First-principles data

TiSiO4 in No. 166, at 4 GPa | DFT (PBE) | change in volume -3.402 %
LaSbIn2O6 in P-3m1, at 1.5 GPa | DFT (PBEsol) | change in volume -1.035 %